The band of the bend of OH bonded to Hf and Si (mixed with the Si-O stretch of OH bonded to Si; bend of OH bonded to Si; 2 modes per cell) at the reacting site before the step Hf-O-H* + Hf(NMe2)4 → Hf-O-Hf(NMe2)3* + HNMe2 (earlier: HfCl4 binds at O-H and loses Cl as HCl, then H2O replaces the grafted group's Cl with OH, releasing HCl (three times)) on α-cristobalite SiO2(101) with 4.9 single silanols per nm² (1.6 nm² cell) was studied in rev-vdW-DF2 (remark: not checked against measurements), where its IR intensity per cell with the field normal to the surface equals 15 km/mol.